Computed values

PBEsol on rescaled r²SCAN geometries predicts that the substitutional-interstitial Cl-O pair (Cl on the Mo site) in molybdenum (Im-3m) (108-atom host supercell, defects separated by 2.36 Å, no host atom adjacent to both, 5 molybdenum atoms next to the oxygen) (remark: not checked against measurements; the interaction reaches far, so further shells and periodic images may matter) has a binding energy (positive if they attract) of 1.924 eV.

RPBE on rescaled r²SCAN geometries predicts that the F-H pair (F off-centre on a vacant Ru site and interstitial H) in Ru (P63/mmc) (96-site supercell, 2.23 Å apart, sharing no host neighbours, F beside 3 Ru, H beside 5 Ru) (remark: not checked against measurements; may include binding to the vacancy beside F; the interaction reaches far, so further shells and periodic images may matter) has a binding energy (positive if they attract) of 0.417 eV.